DFT results

Formula  Space group  Case  Theory  Remark  E_surf [J m⁻²]  experimental value
MgRhSb  F-43m  (110) surface, 6.6 Å film  PET-OMat-S (machine-learned potential)  -  0.9  -
cubic Ta2WMn(110) surface  Fm-3m  6.6 Å film  DFT (LDA)  doubtful: it includes the strain energy of another functional's geometry  3.6  -
MnP-type vanadium(II) sulfide(010) surface  -  4.7 Å film  DFT (PBEsol)  -  1.2  -
orthorhombic DyNiIn2(001) surface  Cmcm  3.7 Å film  MS-PBEl  doubtful: it includes the strain energy of another functional's geometry  1.3  -
hexagonal CaIn2Bi2(0001) surface  P63/mmc  9.2 Å film  HISS  doubtful: it includes the strain energy of another functional's geometry  0.7  -
Cs4BeP2  R-3m  (11-20) surface, 9.0 Å film  r2SCAN+SOC  doubtful: it includes the strain energy of another functional's geometry  0.3  -
tetragonal MnAuAg(110) surface  I4mm  11.8 Å film  HSEsol  doubtful: it includes the strain energy of another functional's geometry  1.1  -
hexagonal Sc3CoIn3Ge2(10-10) surface  P-62m  12.1 Å film  DFT (PBEsol)  -  1.1  -
trigonal Co4PdNi(11-20) surface  P3m1  3.8 Å film  PET-OMat-S (machine-learned potential)  -  2.2  -
tetragonal Cd2SSe(110) surface  I-42d  8.4 Å film  MS-B86bl  doubtful: it includes the strain energy of another functional's geometry  0.2  -
monoclinic calcium metaniobate (CaNb2O6)  C2/m  (010)-oriented surface, 7.6 Å film  DFT (LDA)  doubtful: it includes the strain energy of another functional's geometry  1.1  -
cubic barium calcium tungsten oxide (Ba2CaWO6)  Fm-3m  (110)-oriented surface, 5.9 Å film  HISS+SOC  doubtful: it includes the strain energy of another functional's geometry  1.0  -
orthorhombic CdZn2Te3(010) surface  Imm2  19.7 Å film  PET-OMat-S (machine-learned potential)  -  0.2  -
RbLiGeF6  P312  (11-20) surface, 7.8 Å film  DFT (LDA)  -  0.9  -
hexagonal scandium monoselenide (ScSe)  P-6m2  (11-20)-oriented surface, 16.3 Å film  rMS-RPBEl  doubtful: it includes the strain energy of another functional's geometry  0.7  -
trigonal Al4P2AsSb(11-20) surface  P3m1  4.0 Å film  r2SCAN+rVV10  -  0.7  -
VGeSb  P4/nmm  (100) surface, 9.0 Å film  DFT (r2SCAN)  doubtful: it includes the strain energy of another functional's geometry  1.2  -
hexagonal close-packed aluminium(10-11) surface  -  10.9 Å film  HSEsol  doubtful: it includes the strain energy of another functional's geometry  1.0  Al (fcc, Fm-3m): mean surface energy 1.1 J/m²
Ni2AuAgSn4  C2/m  (010) surface, 4.1 Å film  BEEF-vdW  doubtful: it includes the strain energy of another functional's geometry  0.7  -
monoclinic GaAlBAs3(010) surface  Cm  3.8 Å film  WC  doubtful: it includes the strain energy of another functional's geometry  0.7  -
cubic FrTlCl3(110) surface  Fm-3m  7.8 Å film  DFT (r2SCAN)  -  0.1  -
monoclinic Pb2HgO2Cl2(110) surface  C2/m  3.7 Å film  PET-MAD-S 1.6 (machine-learned potential)  -  0.3  -
tetragonal CaScTaIr2(100) surface  I-4m2  4.3 Å film  DFT (LDA)  doubtful: it includes the strain energy of another functional's geometry  1.6  -
Ir3Sn4  R-3m  (10-11) surface, 3.6 Å film  optPBE-vdW  doubtful: it includes the strain energy of another functional's geometry  1.0  -